Computed values

Within r2SCAN+rVV10, a freestanding HfO₂ membrane with (101) faces and 8 cation layers, derived from the polar oIII polymorph (Pca2_1) (polar axis along c, under +3% biaxial strain, 1 OH⁻ adsorbed on the positive surface and 1 H⁺ on the negative surface per 39 Å² cell) (remark: not checked against measurements) is found to have a mean cation Bader charge in cation layer 7 (counted from the polarization's positive face) of 2.66 e and a mean cation Bader charge in cation layer 8 (counted from the polarization's positive face) of 2.59 e.